NH2NH adsorbed on Ru(0001) precovered with 1.3 dmpd per nm², 1.59 nm² cell, dmpd: 2,4-dimethylpentadienyl | rev-vdW-DF2 (remark: this method missed its lab check on clean surfaces; the clean surface's cell may differ in width) | change in adsorption energy relative to the clean surface (positive = weaker binding) 0.30 eV
SiH₂I₂ on the Si-terminated TiSi₂(111) slab (Strukturbericht C54, initial F adatom density 15.4 per nm²), 1.36 nm² surface supercell | rev-vdW-DF2 (remark: this method missed its lab check on clean surfaces; the surface itself rearranges; the layer rearranges into a lower form than its reference; a pose with a barely broken bond is lower; an adsorbed state may be short-lived; it may split as it lands; the layer has a lower arrangement that the search missed; may include a further rebuilding of the surface; it binds differently on the clean surface) | change in adsorption energy relative to the clean surface (positive = weaker binding) 0.08 eV
NiCp(NO) adsorbed on Ni-terminated δ-Ni2Si(100) (axes b < a < c) precovered with 13.4 Si per nm², 1.05 nm² surface supercell | r2SCAN+rVV10//rev-vdW-DF2 (remark: the same calculation in rev-vdW-DF2 missed its lab check on clean surfaces; an adsorbed state may be short-lived; an adsorbate's ring lies on the surface, and has nearly left its metal; it binds differently on the clean surface) | change in adsorption energy relative to the clean surface (positive = weaker binding) -0.01 eV
SiI2 adsorbed on Si-terminated Mo3Si(110) precovered with 4.4 Cl per nm², 1.35 nm² cell | r2SCAN+rVV10//rev-vdW-DF2 (remark: the same calculation in rev-vdW-DF2 missed its lab check on clean surfaces; an adsorbed state may be short-lived) | change in adsorption energy relative to the clean surface (positive = weaker binding) -0.16 eV
WO2Cl2 adsorbed on Si-terminated tetragonal WSi2(112) precovered with 4.0 N(CH3)2 per nm², 1.24 nm² cell | optB88-vdW//rev-vdW-DF2 (remark: the same calculation in rev-vdW-DF2 missed its lab check on clean surfaces; the surface itself rearranges; the layer rearranges into a higher form than its reference, and a lower one may exist; it may split as it lands) | change in adsorption energy relative to the clean surface (positive = weaker binding) 1.36 eV
OH* on C₆H₆-precovered Mo(110), 1.7 C₆H₆ nm⁻², 1.75 nm² surface supercell | r2SCAN+rVV10//rev-vdW-DF2 (remark: the same calculation in rev-vdW-DF2 missed its lab check on clean surfaces; the clean surface's cell may differ in width) | change in adsorption energy relative to the clean surface (positive = weaker binding) 0.13 eV
SiH3SiH2 adsorbed on Si-terminated NbSi2(10-12) precovered with 5.2 I per nm², 1.53 nm² cell | r2SCAN+rVV10//rev-vdW-DF2 (remark: the same calculation in rev-vdW-DF2 missed its lab check on clean surfaces; the layer rearranges into a higher form than its reference, and a lower one may exist; an adsorbed state may be short-lived; the clean surface was searched harder than the layer) | change in adsorption energy relative to the clean surface (positive = weaker binding) 0.82 eV
SiH3SiH2 adsorbed on Si-terminated IrSi(011) (axes b < a < c) precovered with 8.9 Cl per nm², 1.57 nm² cell | r2SCAN+rVV10//rev-vdW-DF2 (remark: the same calculation in rev-vdW-DF2 missed its lab check on clean surfaces; an adsorbate has partly split) | change in adsorption energy relative to the clean surface (positive = weaker binding) 0.94 eV
Si₂H₆ adsorbed on Si-terminated CoSi₂(111) carrying 4.0 preadsorbed C5H5 per nm², 1.49 nm² surface supercell | r2SCAN+rVV10//rev-vdW-DF2 (remark: the same calculation in rev-vdW-DF2 missed its lab check on clean surfaces; the layer has a lower arrangement that the search missed; the clean surface's cell may differ in width) | change in adsorption energy relative to the clean surface (positive = weaker binding) -0.08 eV
Ir(MeCp)(cod) adsorbed on Ir(211) precovered with 5.5 H per nm², 1.82 nm² cell, cod: 1,5-cyclooctadiene | optB88-vdW//rev-vdW-DF2 (remark: the same calculation in rev-vdW-DF2 missed its lab check on clean surfaces; an adsorbate's ring lies on the surface, and has nearly left its metal; it binds differently on the clean surface) | change in adsorption energy relative to the clean surface (positive = weaker binding) 1.22 eV
Ni(CO)₄ adsorbed on (111)-oriented, Ni/Si-terminated NiSi after prior adsorption of 5.2 Cl atoms per nm², 1.16 nm² surface supercell | rev-vdW-DF2 (remark: this method missed its lab check on clean surfaces; an adsorbed state may be short-lived; it binds differently on the clean surface) | change in adsorption energy relative to the clean surface (positive = weaker binding) 0.79 eV
H₂ on the Co/Si-terminated CoSi(100) surface at an initial Si adatom coverage of 13.7 nm⁻², 1.17 nm² surface supercell | rev-vdW-DF2 (remark: this method missed its lab check on clean surfaces; it binds differently on the clean surface) | change in adsorption energy relative to the clean surface (positive = weaker binding) 0.59 eV
adsorbed CH₃ on Me-amd-precovered (3.0 nm⁻²) Al/Ni-terminated NiAl(110), 1.64 nm² cell, Me-amd: N,N'-dimethylacetamidinate | rev-vdW-DF2 (remark: this method missed its lab check on clean surfaces; the clean surface's cell may differ in width) | change in adsorption energy relative to the clean surface (positive = weaker binding) 0.08 eV
Al(CH3)2 adsorbed on Al-terminated RuAl(100) precovered with 1.9 dmbd per nm², 1.61 nm² cell, dmbd: 2,3-dimethylbutadiene | rev-vdW-DF2 (remark: this method missed its lab check on clean surfaces; the program warned about an electronic state; the clean surface's cell may differ in width) | change in adsorption energy relative to the clean surface (positive = weaker binding) -0.19 eV
Cu(dmap)2 adsorbed on Al-terminated θ-CuAl2(001) precovered with 2.7 C2H5 per nm², 1.83 nm² cell, dmap: 1-dimethylamino-2-propoxide | r2SCAN+rVV10//rev-vdW-DF2 (remark: the same calculation in rev-vdW-DF2 missed its lab check on clean surfaces; the surface itself rearranges; an adsorbed state may be short-lived; a bond is so stretched that an adsorbate may be little more than its pieces) | change in adsorption energy relative to the clean surface (positive = weaker binding) -0.07 eV
MoO₂Br₂* on CH₃-precovered Si-terminated t-MoSi₂(112) (6.5 CH₃ per nm²), 1.24 nm² surface supercell | RPBE//rev-vdW-DF2 (remark: the same calculation in rev-vdW-DF2 missed its lab check on clean surfaces; the surface itself rearranges; the layer rearranges into a higher form than its reference, and a lower one may exist; it may split as it lands; an adsorbed state may be short-lived; the layer has a lower arrangement that the search missed; may include a further rebuilding of the surface) | change in adsorption energy relative to the clean surface (positive = weaker binding) 2.69 eV
H2 adsorbed on Rh(211) precovered with 2.2 hfac per nm², 1.78 nm² cell, hfac: hexafluoroacetylacetonate | r2SCAN+rVV10//rev-vdW-DF2 (remark: the same calculation in rev-vdW-DF2 missed its lab check on clean surfaces; it may split as it lands; the search may have missed a lower arrangement of the layer; the slab's lower magnetic state isn't used; the clean surface's cell may differ in width) | change in adsorption energy relative to the clean surface (positive = weaker binding) 0.26 eV
AlH(CH₃)₂ on the Al/Sc-terminated (111) surface of Al₃Sc at an initial CH₃ coverage of 8.6 nm⁻², 1.16 nm² surface supercell | optB88-vdW//rev-vdW-DF2 (remark: the same calculation in rev-vdW-DF2 missed its lab check on clean surfaces; an adsorbed state may be short-lived; it binds differently on the clean surface) | change in adsorption energy relative to the clean surface (positive = weaker binding) 0.87 eV
SiH₃SiH₂SiH₂ on Ru/Si-terminated CsCl-type RuSi(110) precovered with 12.3 O atoms per square nanometre, 0.97 nm² surface supercell | optB88-vdW//rev-vdW-DF2 (remark: the same calculation in rev-vdW-DF2 missed its lab check on clean surfaces; the surface itself rearranges; the layer rearranges into a lower form than its reference; an adsorbate has partly split; the search may have missed a lower arrangement of the layer; may include a further rebuilding of the surface) | change in adsorption energy relative to the clean surface (positive = weaker binding) 2.75 eV
TiBr4 adsorbed on Al-terminated Al3Ti(110) precovered with 7.1 Br per nm², 1.4 nm² cell | optB88-vdW//rev-vdW-DF2 (remark: the same calculation in rev-vdW-DF2 missed its lab check on clean surfaces; the surface itself rearranges; the program warned about an electronic state; the layer has a lower arrangement that the search missed; may include a further rebuilding of the surface; it binds differently on the clean surface) | change in adsorption energy relative to the clean surface (positive = weaker binding) 1.71 eV
SiH₃SiH₂SiH₂ on Si-precovered (11.8 nm⁻²), Si-terminated TaSi₂(101̄2), 1.53 nm² surface supercell | r2SCAN+rVV10//rev-vdW-DF2 (remark: the same calculation in rev-vdW-DF2 missed its lab check on clean surfaces; an adsorbed state may be short-lived) | change in adsorption energy relative to the clean surface (positive = weaker binding) 0.57 eV
SiHCl₃/RhSi(011) (MnP-type, b < a < c setting, Si-terminated) with 12.6 Si/nm² preadsorbed, 1.58 nm² surface supercell | optB88-vdW//rev-vdW-DF2 (remark: the same calculation in rev-vdW-DF2 missed its lab check on clean surfaces; the search may have missed a lower arrangement of the layer; it binds differently on the clean surface) | change in adsorption energy relative to the clean surface (positive = weaker binding) 0.04 eV
PtCl2(CO)2 adsorbed on Si-terminated PtSi(011) (axes b < a < c) precovered with 3.8 CH3 per nm², 1.58 nm² surface supercell | r2SCAN+rVV10//rev-vdW-DF2 (remark: the same calculation in rev-vdW-DF2 missed its lab check on clean surfaces; the layer rearranges into a higher form than its reference, and a lower one may exist; an adsorbed state may be short-lived; it may split as it lands; a pose with a barely broken bond is lower) | change in adsorption energy relative to the clean surface (positive = weaker binding) 1.26 eV
Al(C₂H₅)₃ adsorbed on Al-terminated Al₃Ta(110) precovered with 5.7 Br per nm², 1.4 nm² surface supercell | RPBE//rev-vdW-DF2 (remark: the same calculation in rev-vdW-DF2 missed its lab check on clean surfaces; an adsorbed state may be short-lived; it may split as it lands; it binds differently on the clean surface) | change in adsorption energy relative to the clean surface (positive = weaker binding) 0.34 eV